DFT results

A freestanding sheet of ordered InSe$_{0.5}$S$_{0.5}$ in Cm (2 layers) was studied in vdW-DF-cx, where its IP equals 5.78 eV.
A (11$\bar{2}$0)-oriented surface of bismuth monophosphide in R3m (8.1 Å film) was studied in DFT (PBE) (remark: doubtful: it includes the strain energy of another functional's geometry), where its E$_{surf}$ equals 0.32 J/m².
Hg2 S2 Se1 Zn1 in P3m1 was studied in Stillinger-Weber (force field), where its frequency of the lowest Γ-point optical mode (negative values denote imaginary frequencies) equals 45.70 cm⁻¹.
MgGeO3 in C2/m was studied in PBE+D3(BJ), where its electron band mass equals 0.35 m_0.
Within HSE06@PBE, a (11$\bar{2}$0)-oriented surface of Al1 As3 Ga1 In1 in P3m1 (6.2 Å film) is found to have an electron affinity χ of 4.49 eV.
The (10-10) surface of 1T-NiTe2 in P-3m1 (9.9 Å film) was studied in DFT (PBEsol), where its nearest-neighbor distance averaged over all atoms equals 2.501 angstrom, its slab thickness d between the centres of the outermost atoms equals 8.625 angstrom and its shortest interatomic contact equals 2.497 angstrom.
Within WC, a (110)-oriented surface of zinc-blende mercury(II) selenide in F$\bar{4}$3m (10.9 Å film) (remark: doubtful: it includes the strain energy of another functional's geometry) is found to have an E$_{surf}$ of 0.27 J/m².
Neutral V$_\text{Co}$ in Co4 Nb4 Pb1 Sn3 in P$\bar{4}$3m (24-atom cell) was studied in DFT (PBEsol) (remark: doubtful), where its net spin magnetic moment per cell equals 0.348 Bohr magnetons and its largest atomic spin magnetic moment equals 0.054 Bohr magnetons.